Calculated properties

When Be₂La₂GeSi (P6₃mc, no. 186) is calculated with PBEsol, Reuss's bound at 300 K, the Reuss bulk modulus at 300 K by PBEsol is 78.9 GPa.